DFT results

Calculations on CdCN2 in R-3m (temperature: 300, mass of: Cd, mass: 24.3) with Boltzmann equation in r2SCAN, with Cd's mass set to 24.3 yield a Tr(κ_ph)/3 at T = 300 K from the phonon Boltzmann equation at the r2SCAN level, with one atomic species assigned a different mass of 10.65 W/m-K, a lattice thermal conductivity along the most conductive direction at 300 K (BTE, r2SCAN, atomic mass of one element changed) of 13.91 W/m-K, a lowest directional κ_L at 300 K (r2SCAN, phonon BTE, mass of one element altered) of 9.02 W/m-K, a ratio of κ_ph along the most conductive direction to that along the least conductive at 300 K with one element assigned a different mass (Boltzmann transport, r²SCAN meta-GGA) of 1.54, an orientationally averaged lattice thermal conductivity κ_l at 300 K with monoisotopic elements and mass substitution on one species (Peierls–Boltzmann equation, r2SCAN) of 10.69 W/m-K and an average frequency-normalised phonon broadening at 300 K from Boltzmann transport in r2SCAN with a modified mass for one element of 3.22 %.
With Boltzmann equation in r2SCAN, with Y's mass set to 157.2, we obtain for Gd5Y3O12 in I212121, #24 (temperature: 300, grain: 20, mass of: Y, mass: 157.2) (remark: without scattering by spins) a Tr(κ_ph)/3 at T = 300 K from the phonon Boltzmann equation at the r2SCAN level, with one atomic species assigned a different mass of 10.91 W/m-K, a lattice thermal conductivity along the most conductive direction at 300 K (BTE, r2SCAN, atomic mass of one element changed) of 11.02 W/m-K, a lowest directional κ_L at 300 K (r2SCAN, phonon BTE, mass of one element altered) of 10.80 W/m-K, a ratio of κ_ph along the most conductive direction to that along the least conductive at 300 K with one element assigned a different mass (Boltzmann transport, r²SCAN meta-GGA) of 1.02, an orientationally averaged lattice thermal conductivity κ_l at 300 K with monoisotopic elements and mass substitution on one species (Peierls–Boltzmann equation, r2SCAN) of 10.96 W/m-K and a κ_L along a at 300 K (BTE, r2SCAN, one element's mass modified) of 11.02 W/m-K.
Calculations on Y2Sc2Ga2O in I4/mmm (temperature: 300, mass of: Y, mass: 45.0) with Boltzmann equation in r2SCAN, with Y's mass set to 45 (remark: without scattering by electrons; metallic, and in good metals electrons carry most of the heat; the lattice part leaves out scattering by electrons, so may be too high) yield a Tr(κ_ph)/3 at T = 300 K from the phonon Boltzmann equation at the r2SCAN level, with one atomic species assigned a different mass of 10.15 W/m-K, a lattice thermal conductivity along the most conductive direction at 300 K (BTE, r2SCAN, atomic mass of one element changed) of 12.84 W/m-K, a lowest directional κ_L at 300 K (r2SCAN, phonon BTE, mass of one element altered) of 4.76 W/m-K, a ratio of κ_ph along the most conductive direction to that along the least conductive at 300 K with one element assigned a different mass (Boltzmann transport, r²SCAN meta-GGA) of 2.70, an orientationally averaged lattice thermal conductivity κ_l at 300 K with monoisotopic elements and mass substitution on one species (Peierls–Boltzmann equation, r2SCAN) of 10.38 W/m-K and a κ_L along a at 300 K (BTE, r2SCAN, one element's mass modified) of 12.84 W/m-K.
With Boltzmann equation in r2SCAN+rVV10, with Hg's mass set to 112.4, we obtain for MgHgTeSe in R3m, #160 (temperature: 300, mass of: Hg, mass: 112.4) a Tr(κ_ph)/3 at T = 300 K from the phonon Boltzmann equation at the r2SCAN level, with one atomic species assigned a different mass of 1.76 W/m-K, a lattice thermal conductivity along the most conductive direction at 300 K (BTE, r2SCAN, atomic mass of one element changed) of 2.12 W/m-K, a lowest directional κ_L at 300 K (r2SCAN, phonon BTE, mass of one element altered) of 1.03 W/m-K, a ratio of κ_ph along the most conductive direction to that along the least conductive at 300 K with one element assigned a different mass (Boltzmann transport, r²SCAN meta-GGA) of 2.06, an orientationally averaged lattice thermal conductivity κ_l at 300 K with monoisotopic elements and mass substitution on one species (Peierls–Boltzmann equation, r2SCAN) of 1.78 W/m-K and an average frequency-normalised phonon broadening at 300 K from Boltzmann transport in r2SCAN with a modified mass for one element of 6.77 %.
Calculations on HgZn2Te3 in Imm2 (temperature: 300, mass of: Hg, mass: 65.4) with Boltzmann equation in r2SCAN, with Hg's mass set to 65.4 yield a Tr(κ_ph)/3 at T = 300 K from the phonon Boltzmann equation at the r2SCAN level, with one atomic species assigned a different mass of 4.24 W/m-K, a lattice thermal conductivity along the most conductive direction at 300 K (BTE, r2SCAN, atomic mass of one element changed) of 4.71 W/m-K, a lowest directional κ_L at 300 K (r2SCAN, phonon BTE, mass of one element altered) of 3.95 W/m-K, a ratio of κ_ph along the most conductive direction to that along the least conductive at 300 K with one element assigned a different mass (Boltzmann transport, r²SCAN meta-GGA) of 1.19, an orientationally averaged lattice thermal conductivity κ_l at 300 K with monoisotopic elements and mass substitution on one species (Peierls–Boltzmann equation, r2SCAN) of 4.30 W/m-K and an average frequency-normalised phonon broadening at 300 K from Boltzmann transport in r2SCAN with a modified mass for one element of 1.98 %.
With Boltzmann equation in r2SCAN, with Na's mass set to 133, we obtain for NaLa6OsI12 in R-3, #148 (temperature: 300, mass of: Na, mass: 133.0) (remark: without scattering by spins) a Tr(κ_ph)/3 at T = 300 K from the phonon Boltzmann equation at the r2SCAN level, with one atomic species assigned a different mass of 0.45 W/m-K, a lattice thermal conductivity along the most conductive direction at 300 K (BTE, r2SCAN, atomic mass of one element changed) of 0.46 W/m-K, a lowest directional κ_L at 300 K (r2SCAN, phonon BTE, mass of one element altered) of 0.44 W/m-K, a ratio of κ_ph along the most conductive direction to that along the least conductive at 300 K with one element assigned a different mass (Boltzmann transport, r²SCAN meta-GGA) of 1.06, an orientationally averaged lattice thermal conductivity κ_l at 300 K with monoisotopic elements and mass substitution on one species (Peierls–Boltzmann equation, r2SCAN) of 0.45 W/m-K and a κ_L along a at 300 K (BTE, r2SCAN, one element's mass modified) of 0.46 W/m-K.
Calculations on In3AsSe3 in Cm, #8 (temperature: 300, mass of: In, mass: 204.4) with Boltzmann equation in r2SCAN+rVV10, with In's mass set to 204.4 yield a Tr(κ_ph)/3 at T = 300 K from the phonon Boltzmann equation at the r2SCAN level, with one atomic species assigned a different mass of 2.21 W/m-K, a lattice thermal conductivity along the most conductive direction at 300 K (BTE, r2SCAN, atomic mass of one element changed) of 3.14 W/m-K, a lowest directional κ_L at 300 K (r2SCAN, phonon BTE, mass of one element altered) of 1.46 W/m-K, a ratio of κ_ph along the most conductive direction to that along the least conductive at 300 K with one element assigned a different mass (Boltzmann transport, r²SCAN meta-GGA) of 2.15, an orientationally averaged lattice thermal conductivity κ_l at 300 K with monoisotopic elements and mass substitution on one species (Peierls–Boltzmann equation, r2SCAN) of 2.23 W/m-K and an average frequency-normalised phonon broadening at 300 K from Boltzmann transport in r2SCAN with a modified mass for one element of 1.70 %.
Calculations on ZnIn3AsSe4 in P1 (temperature: 300, mass of: Zn, mass: 300.0) with Boltzmann equation in r2SCAN, with Zn's mass set to 300 yield a Tr(κ_ph)/3 at T = 300 K from the phonon Boltzmann equation at the r2SCAN level, with one atomic species assigned a different mass of 3.67 W/m-K, a lattice thermal conductivity along the most conductive direction at 300 K (BTE, r2SCAN, atomic mass of one element changed) of 4.01 W/m-K, a lowest directional κ_L at 300 K (r2SCAN, phonon BTE, mass of one element altered) of 3.23 W/m-K, a ratio of κ_ph along the most conductive direction to that along the least conductive at 300 K with one element assigned a different mass (Boltzmann transport, r²SCAN meta-GGA) of 1.24, an orientationally averaged lattice thermal conductivity κ_l at 300 K with monoisotopic elements and mass substitution on one species (Peierls–Boltzmann equation, r2SCAN) of 3.78 W/m-K and an average frequency-normalised phonon broadening at 300 K from Boltzmann transport in r2SCAN with a modified mass for one element of 1.11 %.
Calculations on RaSc2F8 in C2/m, #12 (temperature: 300, mass of: Ra, mass: 137.3) with Boltzmann equation in r2SCAN, with Ra's mass set to 137.3 yield a Tr(κ_ph)/3 at T = 300 K from the phonon Boltzmann equation at the r2SCAN level, with one atomic species assigned a different mass of 2.80 W/m-K, a lattice thermal conductivity along the most conductive direction at 300 K (BTE, r2SCAN, atomic mass of one element changed) of 3.19 W/m-K, a lowest directional κ_L at 300 K (r2SCAN, phonon BTE, mass of one element altered) of 2.43 W/m-K, a ratio of κ_ph along the most conductive direction to that along the least conductive at 300 K with one element assigned a different mass (Boltzmann transport, r²SCAN meta-GGA) of 1.31, an orientationally averaged lattice thermal conductivity κ_l at 300 K with monoisotopic elements and mass substitution on one species (Peierls–Boltzmann equation, r2SCAN) of 2.80 W/m-K and an average frequency-normalised phonon broadening at 300 K from Boltzmann transport in r2SCAN with a modified mass for one element of 4.80 %.
Calculations on BaTa2O6 in Pbam, #55 (temperature: 300, mass of: Ba, mass: 87.6) with Boltzmann equation in r2SCAN, with Ba's mass set to 87.6 yield a Tr(κ_ph)/3 at T = 300 K from the phonon Boltzmann equation at the r2SCAN level, with one atomic species assigned a different mass of 5.05 W/m-K, a lattice thermal conductivity along the most conductive direction at 300 K (BTE, r2SCAN, atomic mass of one element changed) of 9.74 W/m-K, a lowest directional κ_L at 300 K (r2SCAN, phonon BTE, mass of one element altered) of 2.31 W/m-K, a ratio of κ_ph along the most conductive direction to that along the least conductive at 300 K with one element assigned a different mass (Boltzmann transport, r²SCAN meta-GGA) of 4.22, an orientationally averaged lattice thermal conductivity κ_l at 300 K with monoisotopic elements and mass substitution on one species (Peierls–Boltzmann equation, r2SCAN) of 5.06 W/m-K and an average frequency-normalised phonon broadening at 300 K from Boltzmann transport in r2SCAN with a modified mass for one element of 2.75 %.
Calculations on monazite-type CaSeO4 (temperature: 300, mass of: Ca, mass: 138.9) with Boltzmann equation in r2SCAN, with Ca's mass set to 138.9 yield a Tr(κ_ph)/3 at T = 300 K from the phonon Boltzmann equation at the r2SCAN level, with one atomic species assigned a different mass of 1.33 W/m-K, a lattice thermal conductivity along the most conductive direction at 300 K (BTE, r2SCAN, atomic mass of one element changed) of 1.41 W/m-K, a lowest directional κ_L at 300 K (r2SCAN, phonon BTE, mass of one element altered) of 1.27 W/m-K, a ratio of κ_ph along the most conductive direction to that along the least conductive at 300 K with one element assigned a different mass (Boltzmann transport, r²SCAN meta-GGA) of 1.11, an orientationally averaged lattice thermal conductivity κ_l at 300 K with monoisotopic elements and mass substitution on one species (Peierls–Boltzmann equation, r2SCAN) of 1.34 W/m-K and an average frequency-normalised phonon broadening at 300 K from Boltzmann transport in r2SCAN with a modified mass for one element of 3.68 %.
Calculations on BaSb2O6 in P-31m (temperature: 300, mass of: Sb, mass: 180.9) with Boltzmann equation in r2SCAN, with Sb's mass set to 180.9 yield a Tr(κ_ph)/3 at T = 300 K from the phonon Boltzmann equation at the r2SCAN level, with one atomic species assigned a different mass of 7.63 W/m-K, a lattice thermal conductivity along the most conductive direction at 300 K (BTE, r2SCAN, atomic mass of one element changed) of 9.48 W/m-K, a lowest directional κ_L at 300 K (r2SCAN, phonon BTE, mass of one element altered) of 3.94 W/m-K, a ratio of κ_ph along the most conductive direction to that along the least conductive at 300 K with one element assigned a different mass (Boltzmann transport, r²SCAN meta-GGA) of 2.41, an orientationally averaged lattice thermal conductivity κ_l at 300 K with monoisotopic elements and mass substitution on one species (Peierls–Boltzmann equation, r2SCAN) of 7.69 W/m-K and an average frequency-normalised phonon broadening at 300 K from Boltzmann transport in r2SCAN with a modified mass for one element of 0.86 %.
Calculations on Zn2SnGeP4 in I-4, #82 (temperature: 300, mass of: Ge, mass: 28.1) with Boltzmann equation in r2SCAN, with Ge's mass set to 28.1 yield a Tr(κ_ph)/3 at T = 300 K from the phonon Boltzmann equation at the r2SCAN level, with one atomic species assigned a different mass of 30.84 W/m-K, a lattice thermal conductivity along the most conductive direction at 300 K (BTE, r2SCAN, atomic mass of one element changed) of 31.68 W/m-K, a lowest directional κ_L at 300 K (r2SCAN, phonon BTE, mass of one element altered) of 29.16 W/m-K, a ratio of κ_ph along the most conductive direction to that along the least conductive at 300 K with one element assigned a different mass (Boltzmann transport, r²SCAN meta-GGA) of 1.09, an orientationally averaged lattice thermal conductivity κ_l at 300 K with monoisotopic elements and mass substitution on one species (Peierls–Boltzmann equation, r2SCAN) of 33.12 W/m-K and an average frequency-normalised phonon broadening at 300 K from Boltzmann transport in r2SCAN with a modified mass for one element of 0.88 %.
Calculations on AgZnGaS3 in Cm, #8 (temperature: 300, mass of: S, mass: 79.0) with Boltzmann equation in r2SCAN+rVV10, with S's mass set to 79 yield a Tr(κ_ph)/3 at T = 300 K from the phonon Boltzmann equation at the r2SCAN level, with one atomic species assigned a different mass of 2.72 W/m-K, a lattice thermal conductivity along the most conductive direction at 300 K (BTE, r2SCAN, atomic mass of one element changed) of 3.26 W/m-K, a lowest directional κ_L at 300 K (r2SCAN, phonon BTE, mass of one element altered) of 2.40 W/m-K, a ratio of κ_ph along the most conductive direction to that along the least conductive at 300 K with one element assigned a different mass (Boltzmann transport, r²SCAN meta-GGA) of 1.35, an orientationally averaged lattice thermal conductivity κ_l at 300 K with monoisotopic elements and mass substitution on one species (Peierls–Boltzmann equation, r2SCAN) of 2.74 W/m-K and an average frequency-normalised phonon broadening at 300 K from Boltzmann transport in r2SCAN with a modified mass for one element of 2.79 %.
With Boltzmann equation in r2SCAN+rVV10, with Ge's mass set to 118.7, we obtain for ZrGeO3 in R-3, #148 (temperature: 300, mass of: Ge, mass: 118.7) a Tr(κ_ph)/3 at T = 300 K from the phonon Boltzmann equation at the r2SCAN level, with one atomic species assigned a different mass of 5.92 W/m-K, an orientationally averaged lattice thermal conductivity κ_l at 300 K with monoisotopic elements and mass substitution on one species (Peierls–Boltzmann equation, r2SCAN) of 5.99 W/m-K, an average frequency-normalised phonon broadening at 300 K from Boltzmann transport in r2SCAN with a modified mass for one element of 3.30 %, an off-diagonal share of the phonon thermal conductivity at 300 K from r2SCAN Boltzmann transport with one atomic species assigned a different mass of 4.88 %, a Γ_4ph/Γ_total of heat-carrying phonons at 300 K (r2SCAN, BTE, mass of one element changed) of 5.7 % and a mean free path above which phonons carry half of the heat at 300 K (Boltzmann transport equation, r²SCAN, altered mass for one element) of 64.0 nm.
With Boltzmann equation in r2SCAN, with Cd's mass set to 24.3, we obtain for Cd3MnTe4 in Pmm2, #25 (temperature: 300, mass of: Cd, mass: 24.3) (remark: without scattering by spins) a Tr(κ_ph)/3 at T = 300 K from the phonon Boltzmann equation at the r2SCAN level, with one atomic species assigned a different mass of 8.64 W/m-K, a lattice thermal conductivity along the most conductive direction at 300 K (BTE, r2SCAN, atomic mass of one element changed) of 8.81 W/m-K, a lowest directional κ_L at 300 K (r2SCAN, phonon BTE, mass of one element altered) of 8.34 W/m-K, a ratio of κ_ph along the most conductive direction to that along the least conductive at 300 K with one element assigned a different mass (Boltzmann transport, r²SCAN meta-GGA) of 1.06, an orientationally averaged lattice thermal conductivity κ_l at 300 K with monoisotopic elements and mass substitution on one species (Peierls–Boltzmann equation, r2SCAN) of 8.81 W/m-K and a κ_L along a at 300 K (BTE, r2SCAN, one element's mass modified) of 8.81 W/m-K.